Q: What does r2SCAN ΔSCF on r2SCAN+rVV10 geometries give for an F atom (bonded to C; one of 6 alike) of intact adsorbed octafluorocyclobutane on bare monoclinic ZrO2(-111) (coverage 0.75 per nm²) (remark: not checked against measurements)?
A: The F 1s core-electron binding energy shift (ΔCEBE) relative to F bound to C in an isolated C4F8 molecule is -0.35 eV, the F 1s BE shift, initial-state part (reference: F bonded to C in gas-phase C4F8) is 0.46 eV and the screening contribution to the F 1s binding energy shift with respect to F bound to C in gaseous C4F8 is -0.81 eV.